Calculated properties

We ran HSE06 on the (1 1 0) facet of MgSc₂Zn (space group #99) (11.1 Å film) (remark: doubtful: it includes the strain energy of another functional's geometry) and found that its surface energy is 1.1 J/m².

We ran PBEsol on a Co_Li⁰ center in LiCoPO₄ (space group #15) (42-atom cell) and found that its net spin moment of the cell is 20 μB and its largest spin moment on one atom is 2.507 μB.

When a V_Ca⁰ center (next to 2 Ag and 6 Ga) in Ca₆AgGa₅ (space group #65) (36-atom cell) is calculated with HSE12s, the density of states within about 0.4 eV of the Fermi level is 0.431 states/eV per atom.

We ran rVV10 on a sheet of Pt₅Se₇Te₃ (space group #8) (1 layer) (remark: doubtful) and found that its electron affinity is 4.8 eV.

When a V_C⁰ center (site 2 of 2) in Zr₄AlC₃ (space group #194) (48-atom cell) is calculated with HSE06, the density of states within about 0.4 eV of the Fermi level is 0.239 states/eV per atom.

We ran PET-OMat-S (machine-learned potential) on Cu2Co8Ni (space group C2/m) and found that its formation energy is 0.1 eV per atom.

We ran r2SCAN+SOC on a v_C⁰ center (next to 6 Hf) in Hf₂Nb₂VC₅ (space group #166) (40-atom cell, from the pure elements) (remark: doubtful: it includes the strain energy of another functional's geometry) and found that its formation energy is 2.1 eV.

When a Cdᵢ⁰ center in KAg₃CdC₆N₆ (space group #149) (34-atom cell) is calculated with HSE06, the calculated widest gap near the Fermi level is 1.887 eV and the calculated gap between filled and empty levels is 1.452 eV.

When Sn substituting for As (site 2 of 2) in Ga7PAs2Sb4 (space group Imm2) (1 in 4) is calculated with LDA, the calculated gap between filled and empty levels is 0.000 eV.

When a Fe_W center in orthorhombic WP₂ (1 in 12) is calculated with PBEsol, the density of states within about 0.4 eV of the Fermi level is 0.224 states/eV per atom, the spin polarisation near the Fermi level is -0.40 %, the net spin moment of the cell is 0.762 μB and the largest spin moment on one atom is 0.735 μB.

We ran rev-vdW-DF2 on chalcopyrite CuInS₂ and found that its calculated gap between filled and empty levels is 0.029 eV.

When a V_Te⁰ center (3-fold site) in Cs₂CaCd₂Te₄ (space group #12) (36-atom cell, from the pure elements) is calculated with r2SCAN+D3(BJ)-ATM (remark: doubtful: it includes the strain energy of another functional's geometry), the formation energy is 2.6 eV.

When a S_O center in SrIn₂O₄ (space group #227) (1 in 16) is calculated with MACE-MPA-0 (machine-learned potential), the substitution energy is 2.5 eV.

When a v_O⁰ center (2-fold site) in K₃ScV₂O₈ (space group #164) (42-atom cell) is calculated with r2SCAN (remark: doubtful), the net spin moment of the cell is 2 μB and the largest spin moment on one atom is 1.151 μB.

When NbWGe₄ (space group #12) is calculated with MACE-MPA-0 (machine-learned potential), the bulk modulus is 158 GPa.

We ran MEAM (force field) on Ti₃Co₂ (space group #123) and found that its elastic constant C44 is 100.8 GPa, its Poisson's ratio (Hill average) is 0.267, its longitudinal speed of sound in a polycrystal is 6.440 km/s, its transverse speed of sound in a polycrystal is 3.629 km/s and its elastic Debye temperature is 505.0 K.

We ran MVS on a (001) film of Pt₅Ni₄ (about 8 Å thick ({210} on the underlying cubic axes), with Ir for the outermost Ni) and found that its density of states within about 0.2 eV of the Fermi level is 1.000 states/eV per atom, its spin polarisation near the Fermi level is -30.54 % and its largest spin moment on one atom is 0.847 μB.

We ran HSE06 on the (001) surface of Ti3MoIr (space group Cmcm) (4.4 Å film) and found that its density of states within about 0.2 eV of the Fermi level is 0.546 states/eV per atom.

We ran PBEsol on Ba3SrSn2Te6 (space group P1) and found that its energy of mixing from Ba2SnTe3 and Sr2SnTe3 in the C2/c structure is 4.101 meV/atom and its hole mass (harmonic mean over directions) is 0.719 m_e.

When a V_Y⁰ center in YB (space group #63) (36-atom cell, B-rich) is calculated with PET-MAD-S 1.6 (machine-learned potential), the formation energy is 1.6 eV.

We ran HSE06 on a (100) film of BaPtAuBi₂ (about 10 Å thick (on the ordered crystal's own axes), with As for the outermost Bi) and found that its work function is 3.7 eV.

We ran r2SCAN+rVV10 on an As_Mn center in MnCo₂Ge (space group #225) (25% As) and found that its density of states within about 0.4 eV of the Fermi level is 0.299 states/eV per atom, its spin polarisation near the Fermi level is 62.25 %, its net spin moment of the cell is 18.1 μB and its largest spin moment on one atom is 3.426 μB.

We ran HSE06 on a neutral Ni vacancy in Na4NiTeO6 (space group P-1) (48-atom cell) (remark: doubtful) and found that its calculated widest gap near the Fermi level is 1.567 eV.

When a Sn_Zr center in Hf₃Zr₂C₂N₃ (space group #12) (1 in 6) is calculated with PBEsol, the density of states within about 0.4 eV of the Fermi level is 0.242 states/eV per atom.

When the (112̄0) facet of Rb₂AgRhCl₆ (space group #164) (10.4 Å film) is calculated with r2SCAN+D3(BJ)-ATM, the surface energy is 0.3 J/m².

We ran LDA on a (110) film of PdNi₄ (about 9 Å thick ({100} on the underlying cubic axes), with Pt for the outermost Pd) and found that its density of states within about 0.2 eV of the Fermi level is 1.775 states/eV per atom, its spin polarisation near the Fermi level is -74.47 % and its largest spin moment on one atom is 0.753 μB.

When a sheet of NbCoTe2 (space group Cmce) (1 layer) is calculated with HISS, the calculated band gap is 0.0 eV.

We ran LDA on the (112̄0) facet of In₃AlAs₂Sb₂ (space group #156) (10.9 Å film) and found that its electron affinity is 4.3 eV.

We ran PET-OMat-S (machine-learned potential) on BaLaNSe (space group #29) and found that its formation energy is -1.6 eV per atom.

We ran HSE06 on P substituting for C (site 2 of 8) in Hf3Ta4NbC8 (space group Cm) (1 in 24) and found that its density of states within about 0.4 eV of the Fermi level is 0.234 states/eV per atom.

We ran HSE06 on the (112̄0) facet of HfTaCN (space group #156) (4.6 Å film) (remark: doubtful: it includes the strain energy of another functional's geometry) and found that its surface energy is 3.3 J/m².

When a sheet of HfTiS₄ is calculated with HSE06, the electron affinity is 5.4 eV.